interstitial O near the a-HfO2/a-In2O3 interface, 2.3 Å into the amorphous In2O3 from interface 2, bonded to 1 In + 1 O at charge +2, bonded to 3 In at charge -2 by HSE06 hybrid DFT (remark: one site in one model; this method missed its lab check) → one third of the trace of the 17O hyperfine tensor A, atom with the most spin, charge state +2 -25.7 MHz